Simulation summary

DFT (r2SCAN) run on TiAl3 (I4/mmm), Mg migration by the vacancy mechanism, on Al's site, paired with a vacancy of Al (remark: not checked against measurements; an upper bound; activation energies built on it missed their lab check) finished: migration barrier (within the (001) plane) = 1.40 eV, upper bound on the migration barrier (in all three dimensions) = 1.88 eV, top of the highest hop in which the guest moves (above the lowest guest-vacancy pair) = 1.07 eV
DFT (PBEsol) run on 4H-SiC (P63mc), B migration by the vacancy mechanism, path: the lowest for long-range travel within one plane, on Si's site, paired with a vacancy of Si, charge -2 (remark: the pair may not be bound; not checked against measurements) finished: migration barrier = 3.27 eV
PBEsol on r2SCAN geometries run on W (#229), Si diffusion via vacancies, W-site substitutional–vacancy pair, vacancy also on the W site (remark: not checked against measurements) finished: migration barrier (in all three dimensions) = 1.85 eV, top of the highest hop in which the guest moves (above the lowest guest-vacancy pair) = 0.28 eV, solute-vacancy binding energy (positive if they attract) = 0.28 eV
optB86b-vdW on r2SCAN geometries run on WSi2 (I4/mmm), Ru migration by the interstitial mechanism (remark: not checked against measurements) finished: migration barrier (within the (001) plane) = 2.78 eV, migration barrier (in all three dimensions) = 3.02 eV
DFT (r2SCAN) run on C54 TiSi2 (Fddd), N migration by the interstitial mechanism, path: the lowest for long-range travel along one line (remark: not checked against measurements) finished: migration barrier = 0.92 eV
PBEsol on r2SCAN geometries run on TaSi2 (#180), interstitial Pt (Pt_i) diffusion (remark: not checked against measurements) finished: migration barrier (along [100]) = 1.67 eV, migration barrier (in all three dimensions) = 1.99 eV, solution energy at the highest saddle (against bulk Pt) = 4.45 eV
RPBE run on diffusion of the Si self-interstitial along the Σ3 (111)[1-10] symmetric tilt grain boundary in fluorite NiSi2 (remark: not checked against measurements) finished: migration barrier (along [1-10]) = 0.75 eV, migration barrier (along [11-2]) = 0.75 eV
DFT (r2SCAN) run on fcc Cu, Cu-vacancy-assisted migration of Cu-site Mn, path: the lowest for long-range travel finished: migration barrier = 0.75 eV
DFT (PBEsol) run on theta-Al2O3 (C2/m), Li migration by the interstitial mechanism, path: the lowest for long-range travel along one line, charge +1 (remark: not checked against measurements) finished: migration barrier = 0.36 eV, migration volume (positive if pressure raises the barrier) = 0.8 Å³, slope of the migration barrier with tensile biaxial strain in the (001) plane = -29 meV/%, slope of the migration barrier with tensile strain under uniaxial stress along [100] = -19 meV/%
DFT (r2SCAN) run on diffusion of the Al vacancy along the Σ3 (111)[1-10] symmetric tilt grain boundary in CsCl-type RuAl (remark: not checked against measurements) finished: migration barrier (along [1-10]) = 2.07 eV, migration barrier (along [11-2]) = 2.07 eV
DFT (PBEsol) run on Al2Ca (#227), vacant Ca site (VCa) (remark: the same calculation in r2SCAN missed its lab check on diffusion in compounds) finished: migration barrier = 0.66 eV, activation energy of diffusion, formation plus migration (stoichiometric crystal at 300 °C) = 2.34 eV
RPBE run on the Ni adatom on Al-terminated D513 Ni2Al3(10-10), ideal cut, lowest-energy termination (remark: the same calculation in r2SCAN missed its lab check on pure metals' adatoms; a lower form of the defect may exist) finished: migration barrier (along [010]) = 0.90 eV, activation energy of diffusion, formation plus migration (along [010], stoichiometric crystal at 300 °C) = 1.77 eV, migration barrier (across [010]) = 1.10 eV, activation energy of diffusion, formation plus migration (across [010], stoichiometric crystal at 300 °C) = 1.97 eV, migration barrier counted from the lowest metastable state on its path (across [010]) = 0.68 eV